Simulation summary

## KAuGa intermetallic in P2<sub>1</sub>3, no. 198
r²SCAN results
shear modulus G: 6 GPa
Young's modulus (Y): 16 GPa

## RbFe<sub>2</sub>Te<sub>3</sub> (rubidium iron telluride) in Cmcm, no. 63
r²SCAN results
shear modulus G: 8 GPa
Young's modulus (Y): 21 GPa

## CaI2 in P-3m1
r2SCAN+rVV10 results
shear modulus G: 8 GPa
Young's modulus (Y): 20 GPa

## Ti6N in P-31m
r²SCAN results
shear modulus G: 78 GPa
Young's modulus (Y): 197 GPa

## Hf<sub>5</sub>Ge<sub>3</sub> (hafnium germanide) in P6<sub>3</sub>/mcm, no. 193
r²SCAN results
shear modulus G: 83 GPa
Young's modulus (Y): 208 GPa

## Sc<sub>4</sub>C<sub>2</sub>S in R-3m, no. 166
r²SCAN results
shear modulus G: 63 GPa
Young's modulus (Y): 155 GPa

## Mo2CuAl5 in P4/mmm
r²SCAN results
shear modulus G: 111 GPa
Young's modulus (Y): 270 GPa

## TaMo intermetallic in Cmmm, no. 65
r²SCAN results
shear modulus G: 78 GPa
Young's modulus (Y): 211 GPa

## BiCuOTe in P4/nmm
r²SCAN results
shear modulus G: 22 GPa
Young's modulus (Y): 60 GPa

## Sc3MnC4 in Immm
r²SCAN results
shear modulus G: 133 GPa
Young's modulus (Y): 315 GPa

## KBaHg6 in Amm2
r²SCAN results
shear modulus G: 4 GPa
Young's modulus (Y): 12 GPa

## rock-salt BaO in Fm-3m
r²SCAN results
shear modulus G: 37 GPa
Young's modulus (Y): 96 GPa
experimental value: shear modulus 35.55 GPa (rock salt, single crystal, 298 K, Hill average from single-crystal constants, ultrasonic pulse)